[PET-OMAD-S (machine-learned potential)] RuFe3C4 [R3], -0.75% biaxial strain in the (11-20) plane: strain energy = 1.575 meV atom⁻¹, average in-plane normal stress (+ tensile, − compressive) = -3.893 GPa
[EAM (force field)] Fe3CoPdNi [Cm], -1.2% uniaxial strain along [001]: volume = 12.1 Å^3/atom